Calculated properties

Within PBEsol, Al3P2As (P3m1) is found to have a bulk modulus of 82 GPa.
HfSiO4 (hafnium silicate) (P2) was studied in LDA, where its average electron effective mass equals 0.66 m_0.